Simulation summary

- Hg2MgZnSe4 (I-4): HSE12s theoretical band gap 1.45 eV
- Sn$_2$In$_2$Ag$_5$(010) slab (P$\bar{1}$, #2), 15.2 Å thick layer: HSE06 theoretical band gap 0.00 eV
- Pd2NiSi4 (C2/m): HSE06 theoretical band gap 0.00 eV
- SrSbS$_2$I(010) slab (P2$_1$/m, #11), 7.9 Å thick layer: HSE06 theoretical band gap 2.66 eV